First-principles data

Mg2Hg2TeSe3 (space group C2) was studied in r2SCAN+rVV10, where its net magnetic moment μ equals 0.00 μ_B/atom.

Mo8Si15As (space group P4mm) was studied in LDA, where its net magnetic moment μ equals 0.00 μ_B/atom.